Computed values

Compound  Space group  Method  Remark  ω_LO,max [1/cm]
Ba2Ho(BO3)2Cl  P21/m  DFT-r2SCAN  -  1401
SiO2  C2/m  DFT-r2SCAN  has imaginary modes  1261
CaV3O7  Pnma  PBEsol+U  -  1059
LiSbS2  R-3, rhombohedral  DFT-r2SCAN  -  369
YBi3Cr4O12  Pm, monoclinic  r²SCAN+U and HSE06  -  681
SrB4S7  Pmn21  DFT-r2SCAN  -  783
K2MgCl4  I4/mmm, tetragonal  r²SCAN and r²SCAN+rVV10  -  369
LiGaSiO4  R3  DFT-r2SCAN  -  1054
BeSnN2  I-42d  DFT-r2SCAN  -  803
GdBi2O4Br  P4/mmm  r²SCAN and HSE06  -  532
YAgO2  R-3m, rhombohedral  DFT-r2SCAN  -  647
Ag3VS4  P-43m, cubic  r²SCAN and r²SCAN+rVV10  -  404
BaCdS2  Pnma, orthorhombic  r²SCAN and r²SCAN+rVV10  -  319
BaGa2TeO6  C2/c, monoclinic  DFT-r2SCAN  -  796
C12H6KN4O2S  P21/m  r²SCAN+rVV10 and HSE06  has imaginary modes  3204
ZnAl10O16  R3m, rhombohedral  DFT-r2SCAN  -  927
ordered MgTe0.25Se0.75  R3m, rhombohedral  r²SCAN and r²SCAN+rVV10  -  339
Sr3InRhO6  R-3c, rhombohedral  DFT-r2SCAN  -  601
yttrium(III) telluride (Y2Te3)  C2/m, monoclinic  r²SCAN and r²SCAN+rVV10  -  204
Ba2(CN2)F2  P-3m1, trigonal  DFT-r2SCAN  -  2149
InGa2Te3  C2/m, monoclinic  r²SCAN and r²SCAN+rVV10  -  242
RbC2N7O6  P-1, triclinic  DFT-r2SCAN  -  1667
HfTiO4  P1  DFT-r2SCAN  -  810
silver tetracyanoborate (AgBC4N4)  P-43m, cubic  DFT-r2SCAN  -  2314